First-principles data

We ran r2SCAN meta-GGA on InZrIr2 in Pmmm and found that its electric field gradient Vzz at Ir is 9.91 ×10²¹ V/m², its electric field gradient asymmetry η at the iridium nucleus is 0.80, its unsigned quadrupole coupling constant (QCC) of Ir is 195 MHz and its highest nuclear quadrupole resonance frequency of iridium is 108 MHz. We ran r2SCAN meta-GGA on BaIrZnAl2 in P4/mmm and found that its electric field gradient Vzz at Ir is -2.65 ×10²¹ V/m² and its electric field gradient asymmetry η at the iridium nucleus is 0.00. We ran r2SCAN meta-GGA on Sc2PtSi2 in Immm and found that its electric field gradient Vzz at Pt is -8.07 ×10²¹ V/m² and its electric field gradient asymmetry η at the platinum nucleus is 0.51. We ran r2SCAN meta-GGA on Al4Ir5Ta in P4/mmm and found that its electric field gradient Vzz at Ta is 1.94 ×10²¹ V/m², its unsigned quadrupole coupling constant (QCC) of Ta is 148 MHz and its highest nuclear quadrupole resonance frequency of tantalum is 31.8 MHz.